Calculated properties

## Hg₃S₃TeZn in #6
HISS results
electron effective mass: 0.10 m_0

## CuMgP in #129
r2SCAN meta-GGA results
B_0: 104 GPa